Simulation summary

At the TPSS level, TiPdSi₂ (titanium palladium silicide) (P2₁/m, #11) (+1.2% biaxial strain in the (100) plane) shows a DOS near E_F (about ±0.2 eV) of 0.330 states/eV per atom.
At the r2SCAN level, BaCaNb2O6 (P4/mmm) (+2.25% uniaxial strain along [100]) shows a DOS near E_F (about ±0.2 eV) of 0.251 states/eV per atom, a strain energy E_s of 5.196 meV per atom and an axial stress under uniaxial loading (tensile positive) of 5.776 GPa.
At the PBE+D3 level, BaAs₂ (barium arsenide) (P6/mmm, #191) shows a DOS near E_F (about ±0.2 eV) of 0.476 states/eV per atom.
According to PBEsol, Cd₂InN (cadmium indium nitride) (Cmcm, #63) has a DOS near E_F (about ±0.2 eV) of 0.265 states/eV per atom.
At the r2SCAN+rVV10 level, HS (P6₃mc, #186) shows a DOS near E_F (about ±0.2 eV) of 0.450 states/eV per atom, an average Fermi velocity of 6.448 10⁵ m/s and a relative total energy (P41212 phase taken as zero) of 431.3 meV per atom.
At the PBEsol level, hcp Li (P63/mmc) (+3.6% biaxial strain in the (11-20) plane) shows a DOS near E_F (about ±0.2 eV) of 0.494 states/eV per atom, an average Fermi velocity of 7.968 10⁵ m/s, a strain energy E_s of 4.063 meV per atom and a mean biaxial stress (tension positive) of 0.859 GPa.
According to PBE, ordered RuGe₀.₅Si₀.₅ (P2₁/m, #11) has a DOS near E_F (about ±0.2 eV) of 0.684 states/eV per atom.
According to LAK, tetratantalum hafnium pentacarbide (Immm, #71) (-0.5% uniaxial strain along [001]) has a DOS near E_F (about ±0.2 eV) of 0.242 states/eV per atom.
At the PBE level, face-centered cubic palladium (-1% biaxial strain in the (001) plane) shows a DOS near E_F (about ±0.2 eV) of 2.219 states/eV per atom, an average Fermi velocity of 2.831 10⁵ m/s, a strain energy E_s of 1.245 meV per atom and a mean biaxial stress (tension positive) of -1.534 GPa.
According to r2SCAN, L12 TaCo₃ has a DOS near E_F (about ±0.2 eV) of 0.713 states/eV per atom and an average Fermi velocity of 2.954 10⁵ m/s.
At the RPBE level, ordered RuGe₀.₂₅Si₀.₇₅ (Pm, #6) (on the lattice of Pt4GeSi3) shows a DOS near E_F (about ±0.2 eV) of 1.017 states/eV per atom.
At the PBE level, Ag₂BaSnS₄ (silver barium tin sulfide) (C2/m, #12) (remark: doubtful) shows a DOS near E_F (about ±0.2 eV) of 0.251 states/eV per atom.